Computed values

At the rev-vdW-DF2 level, hexagonal PbZnSe₂ (space group P-6m2) shows a density ρ of 5.781 g/cm^3, an average nearest-neighbor distance ⟨dNN⟩ of 2.591 Å, a length of lattice vector a of 4.048 Å, a c-axis length of 17.43 Å and a mean distance d_avg of the 3 nearest atoms from the Se site of 2.596 Å.